Crystal; Symmetry; Case; Method; Remark; Isotropic ⁶⁹Ga hyperfine coupling a [MHz]; Axial ⁶⁹Ga hyperfine coupling b (A∥ = a + 2b) [MHz]
Ga1 N1; -; Li substitutional on Ga (Li_Ga), charge +1, spin 3/2, about Cs symmetry, nucleus: Ga with 4 N at 1.93 to 1.95 Å, 1.95 Å from the atom with the most spin, mean of 2 alike; r2SCAN on HSE06 geometries; "a lower, rearranged state exists; the ground state is unsure; the isotropic part lacks core polarization; in a test radical the isotropic part was over 25% off the all-electron value"; -37.6; 0.89
InGaZnO4; P2/m; Sb on Ga's site, Ga and Zn ordered in rows, charge +1, spin 1/2, about Cs symmetry, nucleus: Ga with 4 O at 1.87 to 1.91 Å, 3.28 Å from the atom with the most spin; r2SCAN on HSE06 geometries; "this charge is never the stable one; the isotropic part lacks core polarization; in a test radical the isotropic part was over 25% off the all-electron value"; 54.6; 1.28
β-Ga₂O₃; C2/m; Mn substitutional on Ga (Mn_Ga), charge +1, spin 3/2, on the Ga site with 6 O at a mean 2.00 Å, about Cs symmetry, nucleus: Ga with 6 O at 1.92 to 2.13 Å, 3.1 Å from the atom with the most spin, mean of 2 alike; HSE06; the isotropic part lacks core polarization; 11.1; 1.00
Ga1 P1; -; Ga interstitial (Gaᵢ), charge +2, spin 1/2, about Td symmetry, nucleus: Ga with 4 P at 2.41 Å and 6 Ga at 2.87 Å, part of the defect and with the most spin; DD-PBE0 on HSE06 geometries; the isotropic part lacks core polarization; 4131; 0.00
zinc-blende GaAs; F-43m; Ga on As's site, charge -1, spin 1/2, about C3v symmetry, nucleus: Ga with 4 Ga at 2.38 to 2.55 Å, part of the defect and with the most spin; HSE06; the isotropic part lacks core polarization; -64.3; 70.3